First-principles data

Compound & Space group & Method & Surface energy [J/m2] \\
\hline
Ga$_4$Co$_3$ (101) & P4/mmm & r2SCAN & 1.72 \\